Calculated properties

crystal	system	method	remark	average distance between the defect F atom and 3 neighboring Si atoms [angstrom]	net μ_spin [Bohr magnetons]
4H-CSi	F interstitial, 4H polytype, charge state -1, C_3v symmetry	DFT (r2SCAN)	further local modes may be missing	1.866	0